| compound | space group | case | functional | remark | result |
|---|---|---|---|---|---|
| amorphous HfO2 with 6.7 OH per nm² | - | Br atom (bonded to Hf, and to Hf of the surface) of intact adsorbed HfBr4, coverage 0.84 per nm² | r²SCAN on r²SCAN+rVV10 geometries | one small patch, and a learned potential made the glass | Q_Bader of Br (ground state) -0.64 e; Bader atomic charge q(Br) in the core-hole final state, hole charge counted 0.06 e; core-hole-induced increase in the adsorbate's Bader electron count (overestimates CT) 0.15 |
| TiSi2 | Fddd, No. 70 | bromine hopping between interstitial positions, at the rate-limiting saddle point for three-dimensional migration, Br adjacent to 2 Ti and 6 Si, host Si shifted off the lattice sites, while at equilibrium Br replaces one Si and pushes it out | r2SCAN | - | net Bader charge of bromine -0.85 e; Br Bader volume 18.4 Å^3 |
| α-cristobalite SiO2(101) slab with single (Q3) silanols at a coverage of 4.9 nm⁻² | - | Br atom (bonded to Al) of intact adsorbed AlBr3, θ = 0.61 nm⁻² | r²SCAN on r²SCAN+rVV10 geometries | - | Q_Bader of Br (ground state) -0.77 e; Bader atomic charge q(Br) in the core-hole final state, hole charge counted 0.06 e; core-hole-induced increase in the adsorbate's Bader electron count (overestimates CT) 0.06 |
| Mo | Im-3m, No. 229 | interstitial bromine (Br_i), most favorable site, Br coordination: 5 Mo, host Mo off-lattice | r2SCAN | - | net Bader charge of bromine -0.78 e; Br Bader volume 15.2 Å^3 |
| clean GaN(10-10) surface | - | Br atom (bonded to Ga of the surface) of reacted HBr (split into Br (on Ga) and H (on N)), θ = 1.01 nm⁻² | r²SCAN on r²SCAN+rVV10 geometries | other products may be lower | Q_Bader of Br (ground state) -0.57 e; Bader atomic charge q(Br) in the core-hole final state, hole charge counted 0.14 e; core-hole-induced increase in the adsorbate's Bader electron count (overestimates CT) 0.29 |
| CuAl2 | I4/mcm | Br trapped at a vacancy of Al, Br next to 6 Al and 4 Cu | r2SCAN | - | net Bader charge of bromine -0.96 e; Br Bader volume 23.9 Å^3 |
| Ir | Fm-3m | interstitial Br, most stable site, Br next to 4 Ir | r2SCAN | - | net Bader charge of bromine 0.13 e; Br Bader volume 11.8 Å^3 |
| amorphous Al2O3 with 7.2 OH per nm² | - | Br atom (bonded to Hf, and to Al of the surface) of intact adsorbed HfBr4, coverage 0.90 per nm² | r²SCAN on r²SCAN+rVV10 geometries | one small patch, and a learned potential made the glass; the surface is metastable, as it has a lower form; a bond of the surface opens | Q_Bader of Br (ground state) -0.69 e; Bader atomic charge q(Br) in the core-hole final state, hole charge counted 0.04 e; core-hole-induced increase in the adsorbate's Bader electron count (overestimates CT) 0.15 |
| pristine ruthenium (0001) substrate | - | Br atom (bonded to 3 Ru of the surface; one of 3 alike) of reacted SiBr4 (split into BrSi (on Ru) and 3 × Br (on Ru)), θ = 0.99 nm⁻² | r²SCAN on r²SCAN+rVV10 geometries | other products may be lower | Q_Bader of Br (ground state) -0.34 e; Bader atomic charge q(Br) in the core-hole final state, hole charge counted 0.04 e; core-hole-induced increase in the adsorbate's Bader electron count (overestimates CT) 0.69 |
| gaseous bromine (Br2) | - | Br atom (bonded to Br; one of 2 alike), in the isolated-molecule limit | r²SCAN on r²SCAN+rVV10 geometries | - | Q_Bader of Br (ground state) 0.00 e; Bader atomic charge q(Br) in the core-hole final state, hole charge counted 0.53 e |